Computed values

zinc blende InBi was studied in Meep, on r2SCAN+rVV10, where its WGP extinction ratio at λ = 365 nm equals 44.6 dB and its wire grid polariser transmission at 365 nm equals 62 %. H1 N1 V2 (No. 166) was studied in Meep, on r2SCAN, where its WGP extinction ratio at λ = 365 nm equals 35.2 dB and its wire grid polariser transmission at 365 nm equals 70 %. Within Meep, on r2SCAN with the gap of HSE06, monoclinic FeAsO4 is found to have a WGP extinction ratio at λ = 365 nm of 0.0 dB and a wire grid polariser transmission at 365 nm of 96 %. popovite (Cu5O2(AsO4)2) was studied in Meep, on r2SCAN+U with the gap of HSE06, where its WGP extinction ratio at λ = 365 nm equals 0.8 dB and its wire grid polariser transmission at 365 nm equals 94 %. Ho3 Pb1 Te2 (No. 71) was studied in Meep, on r2SCAN+rVV10, where its WGP extinction ratio at λ = 365 nm equals 21.5 dB and its wire grid polariser transmission at 365 nm equals 67 %. Within Meep, on r2SCAN+rVV10, Si1 Te1 Zr1 (No. 129) is found to have a WGP extinction ratio at λ = 365 nm of 32.5 dB and a wire grid polariser transmission at 365 nm of 64 %. Cd1 Mg1 Rh1 (No. 14) was studied in Meep, on r2SCAN, where its WGP extinction ratio at λ = 365 nm equals 26.8 dB and its wire grid polariser transmission at 365 nm equals 66 %. Within Meep, on r2SCAN, Ga1 Ho1 (No. 63) is found to have a WGP extinction ratio at λ = 365 nm of 21.4 dB and a wire grid polariser transmission at 365 nm of 66 %.